crystal & symmetry & functional & remark & relative energy E$_{rel}$ (reference: P4/nmm structure) [meV atom⁻¹] \\
\hline
WS$_3$ (tungsten(VI) sulfide) & P6/mmm & PBE+D3(BJ) & doubtful & 15.60 \\